Simulation summary

tetragonal Ru1 Ta1 Ti1 W1 in P4mm was studied in vdW-DF2, where its average DOS within approximately ±0.2 eV of the Fermi level equals 0.681 states/eV per atom, its mean magnitude of the group velocity on the Fermi surface equals 4.143 10⁵ m/s, its Drude ħω_p (rms average over x, y and z) equals 5.219 eV, its ħω_p,ab equals 5.446 eV, its intraband plasma energy for polarisation parallel to the c axis equals 4.733 eV and its directionally averaged resistivity–mean free path product equals 10.37 10⁻¹⁶ Ω m².
rhombohedral C1 Pd2 V2 in R$\bar{3}$m was studied in r²SCAN, where its atomic volume equals 12.4 Å³ per atom.
Within PBEsol, monoclinic Hg1 I3 Sb1 Zn2 in Pm is found to have a frequency of the lowest Γ-point optical mode (negative values denote imaginary frequencies) of 19.18 cm-1.
Within HSE06+D3(BJ), orthorhombic O2 S1 in P2$_{1}$2$_{1}$2$_{1}$ (under 8 GPa pressure) is found to have a computed band gap of 3.41 eV.
Within PBEsol, Au2SbAsS4 in P1 (remark: doubtful: the cell and its end members may not have kept one structure) is found to have a formation energy referenced to the P$\bar{1}$ phases of AuSbS$_{2}$ and AuAsS$_{2}$ of 4.531 meV/atom.
Within PBEsol, rhombohedral Hg5 S2 Te3 in R3m is found to have an E$_{form}$ of -0.13 eV atom⁻¹.
Within HSE06, rhombohedral Cd4 Hg1 S1 Te4 in R3m (same cell size and shape as HgZn$_{4}$STe$_{4}$) is found to have a computed E$_{g}$^dir of 0.809 eV.
Within SevenNet-0 (machine-learned potential), trigonal Ga2 Mn1 Ni3 in P$\bar{3}$m1 is found to have a C$_{44}$ of 22.21 GPa, a polycrystalline Poisson's ratio ν (Hill average) of 0.399, a polycrystalline longitudinal sound velocity of 4.721 km/s, a polycrystalline shear wave velocity of 1.938 km/s and a Debye temperature (elastic) of 283.3 K.
Within PET-OMat-S+D3(BJ) (machine-learned potential), cubic Ga1 O4 V1 in F$\bar{4}$3m is found to have a compression modulus of 89 GPa.
La3BiS3 in C2/m was studied in PBEsol, where its computed E$_{g}$^dir equals 0.984 eV.
zinc-blende GaN in F$\bar{4}$3m (+3% biaxial strain parallel to (110)) was studied in LAK, where its computed band gap equals 1.81 eV. In experiments on unstrained GaN (zincblende, F-43m), the band gap is 3.3 eV (0 K, direct).
tetragonal Au3 Rh2 in I4/mmm was studied in HSE06, where its average DOS within approximately ±0.2 eV of the Fermi level equals 0.462 states/eV per atom, its near-E$_{F}$ spin polarization equals -46.07 % and its highest spin moment of any atom equals 1.376 μB.
Within r²SCAN, monoclinic Au1 Na1 S2 in C2/m is found to have an orientationally averaged effective hole mass (harmonic average) of 0.358 m_e.
Within PBEsol+SOC, cubic Mo1 Rh1 V2 in Fm$\bar{3}$m (remark: doubtful) is found to have a mean magnitude of the group velocity on the Fermi surface of 2.471 10⁵ m/s.
Within PBEsol, tetragonal Mo1 Ta2 W5 in P$\bar{4}$m2 is found to have a C$_{33}$ of 495.8 GPa, a C$_{44}$ of 107.9 GPa, a polycrystalline Poisson's ratio ν (Hill average) of 0.310, a polycrystalline longitudinal sound velocity of 5.061 km/s, a polycrystalline shear wave velocity of 2.654 km/s and a Debye temperature (elastic) of 350.6 K.
tetragonal H1 Li1 Pd1 in P4/mmm was studied in r²SCAN, where its E$_{form}$ equals -0.40 eV atom⁻¹.
tetragonal Br3 Cl1 Sr2 in P$\bar{4}$m2 was studied in LDA, where its atomic volume equals 29.9 Å³ per atom.
monoclinic Al1 O6 Sc1 Y2 in C2/m was studied in PBEsol, where its electron effective mass equals 0.92 m_e.
Within PET-MAD-S 1.6 (machine-learned potential), trigonal As3 Ga5 In1 Sb3 in P3m1 is found to have a Voigt–Reuss–Hill shear modulus of 32.33 GPa, an E$_{Hill}$ of 81.04 GPa, a C$_{11}$ of 101.9 GPa, a C$_{12}$ of 33.86 GPa, a C$_{13}$ of 26.85 GPa and a C$_{33}$ of 114.0 GPa.
Within sX-LDA, orthorhombic As3 Ga3 In1 P1 in Amm2 is found to have a computed band gap of 0.55 eV.
hexagonal Al1 As1 Ca1 O1 in P6$_{3}$mc was studied in PBEsol, where its low-frequency dielectric constant equals 12.7.
tetragonal Si4 Ta4 Ti3 Zr1 in I4mm was studied in HSE06, where its atomic volume equals 16.8 Å³ per atom.
Within r²SCAN, Rb2NaZrOF5 in I4mm is found to have an E$_{form}$ of -3.38 eV atom⁻¹.
tetragonal Ag1 Ca5 in P4/mmm was studied in r²SCAN, where its average DOS within approximately ±0.4 eV of the Fermi level equals 0.960 states/eV per atom.